Simulation summary

Task: estimate the HSE result for V4AuAlSi2 (space group No. 187).
Answer: incompressibility 142 GPa

Task: estimate the PET-OMat-S (machine-learned potential) result for Hf3NbC2N2 (space group No. 166).
Answer: incompressibility 256 GPa

Task: estimate the GGA-PBEsol result for CeCo2Al3 (space group No. 191).
Answer: incompressibility 127 GPa

Q: What does MACE-MPA-0 (machine-learned potential) give for Mn2Fe3Sn3 (space group No. 47)?
A: The incompressibility is 96 GPa.